crystal	case	functional	remark	⁵¹V quadrupolar coupling constant [MHz]
4H-SiC	Si-site vanadium neighboring Si-site Al, 4H polytype, charge -1, spin 1/2, on the hexagonal site of Si and the quasi-cubic site of Si, about Cs symmetry, nucleus: V with 4 C at 1.92 to 1.98 Å, part of the defect and with the most spin	r²SCAN on HSE06 geometries	not checked against measurements	-5.08